Computed values

| formula | case | functional | remark | result |
|---|---|---|---|---|
| Si₄O₅N₂ on (001)-oriented Si | Si atom (bonded to 1 O at 1.60 Å and 3 N at 1.69 to 1.89 Å; 0.0 Å from the defect's centre; 1.4 Å into the amorphous Si4O5N2 from the interface) at a Si dangling bond (backed by two N and one O) (charge +1; 1.4 Å into the amorphous Si4O5N2 from the interface) in a stack | HSE06 ΔSCF | atoms' shifts narrowly missed their lab check; one small model of the interface; the frozen core made Si's shifts 12% too large in test molecules; includes this model's interface dipole | Si 2p core-level shift relative to the mean binding energy inside defect-free Si 4.16 eV |
| H/Si(110) (H-capped everywhere but the reacting site) | band of the Si-H stretch of SiH3 bonded to Si (one mode per cell) at the reacting site after the step SiH3Cl(g) → SiH3* + Cl* (at two bonded surface atoms (bare Si and bare Si)), 1.3 nm² cell | DFT-PBEsol | not checked against measurements; the product may have lower forms | out-of-plane IR intensity per cell 0.1 km/mol |
| amorphous gallium-zinc oxide (1:1 Ga:Zn) | O atom (neighbours Ga at 1.85 Å (which has 4 O), Ga at 1.92 Å (4 O), Ga at 2.01 Å (5 O), Zn at 2.22 Å (4 O); 2.58 Å from the defect) at an O vacancy (charge +2; the missing O was bonded to 1 Ga and 3 Zn; nearest metals Ga at 2.1 Å, Zn at 2.2 Å, Zn at 2.2 Å, Zn at 2.2 Å and Ga at 3.0 Å) | LAK on r2SCAN geometries | such values missed their lab check; a learned potential made the glass; includes a lasting rearrangement of the glass; the sign means little, as η is near 1 | ¹⁷O C_Q -2.99 MHz; asymmetry parameter η of the electric field gradient tensor 0.90 |
| clean (0001) surface of ruthenium | C atom (in C2H3O; bonded to O and C, and to Ru of the surface) of reacted MeCHO (split into C2H3O (on Ru) and H (on Ru)), coverage 0.99 per nm² | r2SCAN+rVV10 | other products may be lower | C-O bond distance 1.26 Å; d(C–C) 1.50 Å; C–Ru(surf) bond length 2.02 Å; vertical distance above the highest heavy atom of the adsorbate-free surface 1.9 Å |